Simulation summary

In experiments on TaSi2 (P6422), the formation enthalpy is -27.9 kcal/mol, or -0.403 eV/atom (298 K). At the GGA-PBEsol level, C40 TaSi₂ (No. 181) shows an energy of formation of -0.58 eV per atom.
At the DFT-LDA level, Al₂Bi₂Cu₂S₃Cl₈ (No. 176) (remark: doubtful: it includes the strain energy of another functional's geometry) shows an energy of formation of -1.15 eV per atom.